{"formula": "Mg5S6", "sg": "R-3m", "xc": "hybrid DFT (HSE06)", "magnetization M [μ_B/atom]": 0.00}